Computed values

At the PBEsol ΔSCF on r²SCAN+rVV10 geometries level, a surface F atom (bonded to 3 Hf; 3.6 Å below the adsorbate-free surface's top heavy atom; one of 2 alike) beside intact adsorbed NMe3 on monoclinic HfO2 (-111) surface after fluorination (18.3 × 10¹⁴ F atoms/cm²) (coverage 0.76 per nm²) (remark: its lab check passed, but had no case like this; the surface is metastable, as it has a lower form; a bond of the surface opens) shows a F 1s binding energy (referenced to the vacuum level of the adsorbate-free surface, calibrated to one measured line) of 692.63 eV.